Simulation summary

Formula & Symmetry & System & Theory & Remark & Result \\
\hline
Ga$_{4}$TeSe$_{2}$S & P3m1 & Ga$_\text{i}^{0}$ center, 32-atom supercell, referenced to the pure elements & PBE+D4 & doubtful: it includes the strain energy of another functional's geometry & ΔE$_{f}$ 1.24 eV \\
Hf$_{3}$ZrSn$_{4}$Te$_{16}$ & - & 2D sheet & LDA & - & mean distance to the closest neighbouring atom 2.853 Å; vertical distance between the top and bottom atoms 3.550 Å; lattice constant a 14.13 Å; b-axis length 15.47 Å; avg. distance from Zr to its 6 NNs 2.860 Å; avg. distance from Hf to its 6 NNs 2.838 Å \\
Pd$_{6}$TeSe$_{5}$ & R32 & - & PET-OMat-S (machine-learned potential) & - & formation enthalpy -0.27 eV atom⁻¹ \\
C49 zirconium disilicide & - & (001) face, 5.5 Å thick & PBEsol & - & surface energy per unit area 1.85 J m-2 \\